C2H6 adsorbed at the a-Al2O3 surface with an F density of 7.2 per nm², 0.90 intact molecules per nm² by r2SCAN+rVV10 (remark: one small patch, and a learned potential made the glass; the surface is metastable, as it has a lower form) -> Q_Bader(adsorbate), net 0.02 e, ΔE_vac on adsorption -0.38 eV
CH3 on Ru(10-15) with 1.2 dmpd nm⁻² preadsorbed, 1.69 nm² cell, dmpd: 2,4-dimethylpentadienyl by rev-vdW-DF2 -> adsorbate net charge from Bader charge analysis -0.31 e, ΔWF on adsorption -0.04 eV, top harmonic vibrational frequency of the adsorbed species 2997 cm-1
adsorbed Cl on Si-precovered (13.4 nm⁻²) Ni-terminated δ-Ni2Si(100) (cell axes ordered b < a < c), A = 1.05 nm² by rev-vdW-DF2 (remark: the surface itself rearranges) -> adsorbate net charge from Bader charge analysis -0.75 e, ΔWF on adsorption 0.00 eV, top harmonic vibrational frequency of the adsorbed species 325 cm-1
SiH2Cl surface species on the silicon termination of C54-TiSi2(111) with C6H6 preadsorbed at an areal density of 1.7 nm⁻², A = 1.82 nm² by rev-vdW-DF2 -> adsorbate net charge from Bader charge analysis -0.42 e, ΔWF on adsorption 0.32 eV, top harmonic vibrational frequency of the adsorbed species 2064 cm-1
adsorbed CH3CH(CH3)NCCH3 on θ-CuAl2(101) with mixed Al/Cu termination by rev-vdW-DF2 -> adsorbate net charge from Bader charge analysis -1.04 e, ΔWF on adsorption, 1.41 nm² per adsorbate -0.72 eV, top harmonic vibrational frequency of the adsorbed species 3014 cm-1
CH3CNH adsorbed on Pt(111) by rev-vdW-DF2 -> adsorbate net charge from Bader charge analysis 0.05 e, ΔWF on adsorption, 1.29 nm² per adsorbate -0.96 eV, top harmonic vibrational frequency of the adsorbed species 3375 cm-1
c-CH2CHCHCHCHCH/Ir(100) by rev-vdW-DF2 -> adsorbate net charge from Bader charge analysis -0.12 e, ΔWF on adsorption, 1.19 nm² per adsorbate -0.95 eV, top harmonic vibrational frequency of the adsorbed species 3089 cm-1
NO on bare C-type (bixbyite) In2O3(111), 0.56 intact molecules per nm² by r2SCAN+rVV10 (remark: a self-trapped state could be lower; the gap nearly closes, so it's sensitive to the cell and method) -> Q_Bader(adsorbate), net 0.01 e, ΔE_vac on adsorption -0.18 eV, adsorbate magnetic moment, Hirshfeld spin analysis, magnitude 0.00 μB